Calculated properties

formula & space group & system & functional & remark & E_f [eV] \\
\hline
trigonal Mg2HgZn5S8 & #156 & V_Zn^{×} defect (site 3 of 5), 64-atom cell, from the pure elements & MACE-MPA-0 (machine-learned potential) & - & 3.61 \\
cubic Cs4HF3 & #221 & V_Cs^{×} defect (next to 6 F), 32-atom cell, from the pure elements & AM05 & doubtful: it includes the strain energy of another functional's geometry & 3.01 \\
monoclinic Pb7S3Se3Te & #8 & Te_Pb^{×} defect (site 3 of 7), 42-atom cell, from the pure elements & HSE06 & - & 2.20 \\
Rb2KMnF6 & I4/m & neutral Rb vacancy, 30-atom cell, from the pure elements & PBEsol & - & 3.08 \\
tetragonal LuFe4Al8 & #139 & C_i^{×} defect, 26-atom cell, from the pure elements & HSE06 & doubtful: it includes the strain energy of another functional's geometry & 2.74 \\
Sr2MgIr4Sb3 & P-4m2 & neutral Mg-on-Sb antisite (4-fold site), 30-atom cell, from the pure elements & HSE06 & doubtful: it includes the strain energy of another functional's geometry & 1.13 \\
rhombohedral ScInGa2N4 & #166 & Ga_In^{×} defect, 32-atom cell, from the pure elements & PBEsol & - & -0.61 \\
rhombohedral Pb8S3SeTe4 & #166 & V_Pb^{×} defect (next to 3 S and 3 Te), 32-atom cell, from the pure elements & MACE-MPA-0 (machine-learned potential) & - & 1.35 \\
orthorhombic Cs3Li2Br5 & #44 & V_Cs^{×} defect (site 2 of 2), 30-atom cell, from the pure elements & r2SCAN+D4 & - & 5.19 \\
rhombohedral RuAgBi2O6 & #146 & Cu_i^{×} defect, 30-atom cell, from the pure elements & PET-OMat-S (machine-learned potential) & - & 0.88 \\
monoclinic SnGe8C & #8 & V_Ge^{×} defect (site 5 of 8), 30-atom cell, from the pure elements & r²SCAN & doubtful: the cells may differ in a second way, such as a distortion that only some of them made, so their differences needn't come from the stated change & -0.01 \\
trigonal Mn6CN2 & #162 & H_i^{×} defect, 27-atom cell, from the pure elements & PBEsol & - & 0.07 \\
TaSn3S6Se2 & - & V_S^{×} defect (site 6 of 6) in a sheet, 36-atom cell, from the pure elements & r²SCAN & - & 2.11 \\
Pd2Ni3GeSi3 & Amm2 & neutral Si-on-Pd antisite, 36-atom cell, from the pure elements & HSE06 & doubtful: it includes the strain energy of another functional's geometry & 2.39 \\
cubic Mn2AuS4 & #227 & Mn_Au^{×} defect, 28-atom cell, from the pure elements & HSE06 & doubtful: it includes the strain energy of another functional's geometry & -2.26 \\
tetragonal SnSi5C6 & #115 & H_i^{×} defect, 48-atom cell, from the pure elements & HSE06 & doubtful: it includes the strain energy of another functional's geometry & 2.34 \\